DFT results

r²SCAN+rVV10 gives C₃H₁₀CdNO₇P in Cc a stiffness matrix element C46 of 5.2 GPa.
DFT-r2SCAN gives Ca₅CrN₅ in C2/m a stiffness matrix element C44 of 21.0 GPa, a stiffness matrix element C55 of 33.2 GPa, a stiffness matrix element C66 of 40.9 GPa, a stiffness matrix element C15 of 0.7 GPa, a stiffness matrix element C25 of -3.3 GPa and a stiffness matrix element C35 of 9.4 GPa.
r²SCAN+U+rVV10 predicts that VCl₃·6H₂O in P2₁/c has a stiffness matrix element C46 of 1.7 GPa.
r²SCAN+U gives Ba₃ZrV₂O₉ in C2 a stiffness matrix element C46 of -21.2 GPa.
r²SCAN+U predicts that alpha-Co₂P₂O₇ has a stiffness matrix element C44 of 57.5 GPa, a stiffness matrix element C55 of 57.6 GPa, a stiffness matrix element C66 of 56.9 GPa, a stiffness matrix element C15 of -16.4 GPa, a stiffness matrix element C25 of -17.0 GPa and a stiffness matrix element C35 of 7.3 GPa.
DFT-r2SCAN predicts that ZrTiCo in P4/nmm has a stiffness matrix element C11 of 183 GPa, a stiffness matrix element C12 of 122 GPa, a stiffness matrix element C13 of 109 GPa, a stiffness matrix element C33 of 234 GPa, a stiffness matrix element C44 of 34.7 GPa and a stiffness matrix element C66 of 69.3 GPa.
DFT-r2SCAN gives Pd₆GaSb₂ in P-62m a stiffness matrix element C11 of 219 GPa, a stiffness matrix element C12 of 125 GPa, a stiffness matrix element C13 of 135 GPa, a stiffness matrix element C33 of 139 GPa and a stiffness matrix element C44 of 57.3 GPa.
DFT-r2SCAN predicts that TiWAs₂ in Imm2 has a stiffness matrix element C44 of 98.2 GPa, a stiffness matrix element C55 of 93.7 GPa and a stiffness matrix element C66 of 169 GPa.
r²SCAN+U gives Cu2CoF6 in C2/m a stiffness matrix element C46 of 8.0 GPa.
DFT-r2SCAN predicts that Na₂PdO₃ in C2/m has a stiffness matrix element C44 of 57.3 GPa, a stiffness matrix element C55 of 58.9 GPa, a stiffness matrix element C66 of 75.7 GPa, a stiffness matrix element C15 of -17.1 GPa, a stiffness matrix element C25 of 20.3 GPa and a stiffness matrix element C35 of 2.0 GPa.
DFT-r2SCAN gives TiNbC2 in P4/mmm a stiffness matrix element C11 of 568 GPa, a stiffness matrix element C12 of 172 GPa, a stiffness matrix element C13 of 127 GPa, a stiffness matrix element C33 of 628 GPa, a stiffness matrix element C44 of 196 GPa and a stiffness matrix element C66 of 241 GPa.
r²SCAN+rVV10 gives OsSe₂Br₁₂ in C2/m a stiffness matrix element C46 of -3.1 GPa.